DFT results

According to rev-vdW-DF2, the conversion of adsorbed Ir(acac)(CO)2 into Ir(CH3C(O)CC(CH3)O)(CO)2* and H* on Ir(111) pre-covered with 5.0 C2H5 species nm⁻² (1.61 nm² cell, acac: acetylacetonate) (remark: this method missed its lab check on clean surfaces' barriers; the barrier may be too low, as DFT didn't follow the whole path; DFT didn't follow the whole path) has an E_TS − E_IS, with the adsorbed reactant as initial state of 1.99 eV and an E_a,app (from the gas-phase reactant) of 0.58 eV.
At the PBEsol at r2SCAN's lattice level, a S dopant on an O site (S_O) in low quartz (SiO2) (charge 0, C1 symmetry, atom: the defect's S, with 2 Si as neighbours) shows a highest local vibrational mode (LVM) frequency with only this atom allowed to move of 470 1/cm.